First-principles data

[DFT-PBEsol] BaMg₆Au₄ (P6̄m2, hexagonal): energy of formation = -0.55 eV per atom
[PET-OMAD-S (machine-learned potential)] ordered Cu₂SiSe₂.₅S₀.₅ (Cm, monoclinic): energy of formation = -0.30 eV per atom
[MACE-MPA-0 (machine-learned potential)] Cu₄CdSn₃Bi₄ (P4̄3m, cubic): energy of formation = 0.07 eV per atom
[MACE-MPA-0 (machine-learned potential)] Tl2TaNbO2Br8 (P1) (remark: doubtful: it includes the strain energy of another functional's geometry): energy of formation = -1.42 eV per atom
[SCAN+rVV10] CrB-type NbB (Cmcm, orthorhombic) (remark: doubtful: it includes the strain energy of another functional's geometry): energy of formation = -0.82 eV per atom
[PET-OMat-S (machine-learned potential)] ordered V₆Mo₀.₅W₀.₅ (P1̄, triclinic): energy of formation = -0.03 eV per atom
[DFT-r2SCAN] Nb5Se2 (I4/mmm) (remark: doubtful: it includes the strain energy of another functional's geometry): energy of formation = -0.52 eV per atom
[DFT-PBEsol] SrN₆ (Fddd, orthorhombic): energy of formation = -0.27 eV per atom [experiment: formation enthalpy = 1.7 kcal/mol]